r2SCAN+rVV10 run on Au₂AgPb (#225) finished: net magnetic moment = 0.00 μB per atom
r²SCAN run on Fe2AlSn (Pmn21) finished: net magnetic moment = 0.00 μB per atom
GGA-PBEsol run on FeTi₃N₂ (#194) finished: volume = 10.7 Å³ per atom
r²SCAN run on Nb₄Fe₄Ge₃Si₄ (#139) finished: density = 7.42 g/cm³, energy above competing phases = 47 meV/atom, cohesive energy = 5.39 eV/atom, states at Fermi level = 0.54 per eV per atom
r²SCAN run on Li₂Ru₂B₃ (#139) finished: calculated band gap = 0.00 eV
r²SCAN run on Ti2GaSi (Amm2) finished: volume = 15.6 Å³ per atom
derived from diffusion Monte Carlo on cohesion (with LDA's fixed nodes) and from the RPA on formation and cohesion (on r2SCAN's orbitals) run on Mg2Al2C2S (R-3m) finished: shortfall of the RPA's cohesive energy = 0.25 eV per atom
r2SCAN+rVV10 run on PBrCl₄ (#129) finished: formation energy = -0.72 eV per atom
PET-MAD, harmonic, on a structure that the potential relaxed and DFT didn't run on Mg₃Sb₂As₄ (#8) finished: lowest optical phonon at Γ (negative if imaginary) by a learned potential = 8 cm⁻¹, highest phonon at Γ without the LO shift by a learned potential = 312 cm⁻¹, lowest phonon among the waves that double the cell (negative if imaginary) by a learned potential = 3 cm⁻¹, most imaginary phonon (negative, or 0 if there is none) by a learned potential = 0 cm⁻¹, top of the phonon spectrum by a learned potential = 363 cm⁻¹, mean phonon frequency by a learned potential = 161 cm⁻¹
r²SCAN run on MnFe₆Si (#65), (021) facet finished: surface energy = 2.48 J/m²
r2SCAN+rVV10 run on PtTiF₇ (#5) finished: volume = 13.4 Å³ per atom
r2SCAN+rVV10 run on Sr₂SnWO₆ (#2) finished: density = 6.47 g/cm³, energy above competing phases = 53 meV/atom, cohesive energy = 5.96 eV/atom
r²SCAN run on Sc₂Ir₄PtAlB₂ (#127) finished: volume = 13.4 Å³ per atom
DFT (HSE06) run on Na4NbO5 (P-1), start: HSE06 finished: band gap of the HSE06 run from which G0W0 starts = 2.42 eV
r2SCAN+rVV10 run on VBi (Cmcm) finished: formation energy = 0.02 eV per atom
r²SCAN run on V4CoGa3 (P-4m2) finished: volume = 13.5 Å³ per atom
r2SCAN+rVV10 run on CaMg₂Se₃ (#139), (110) facet finished: ionization potential = 5.19 eV
r2SCAN+rVV10 run on Sr₂As₃O₉I (#147) finished: formation energy = -1.99 eV per atom
r2SCAN+U run on InCrMo2O6 (R3) finished: net magnetic moment = 0.30 μB per atom
derived from r2SCAN and from the RPA on formation and cohesion (on r2SCAN's orbitals) run on pyrite FeS₂ (#205) finished: excess of the RPA's formation energy over the functional's = -0.06 eV per atom
r2SCAN+rVV10 run on Pt₂TiSiS₆ (#10) finished: volume = 22.2 Å³ per atom
r²SCAN run on Sr₅Ni₂Pd₁₁ (#166) (remark: the magnetic order is undecided) finished: largest atomic moment = 0.80 μB, magnetisation = 0.07 T, size of the spin polarisation at Fermi level = 41 %, lead of parallel spins over the best other order = 0.0 meV per magnetic atom
r2SCAN+rVV10 run on Bi3Sb5Te2Se7S3 (P21/m) finished: bulk modulus = 25 GPa
HSE run on BaMn₃FeF₁₁ (#161) finished: calculated band gap = 2.49 eV